HSE06 run on Al2SSe2 (Imm2) finished: calculated minimum direct band gap = 3.288 eV
r2SCAN run on Sr6Pt2Au (P-31m) finished: mean atomic volume = 38.9 Å³/atom
DD-r2SCANH run on Zr3PbO8 (I-42m), v_Zr⁰ (4-fold site), 24-atom cell finished: calculated largest energy gap near the Fermi level = 2.893 eV, calculated energy of the lowest unoccupied state relative to the highest occupied state = 2.893 eV, total magnetization of the cell = 4 μB, max. atomic spin moment ms = 0.863 μB
r2SCAN run on CsTiTe2 (C2/c) finished: enthalpy of formation = -1.12 eV/atom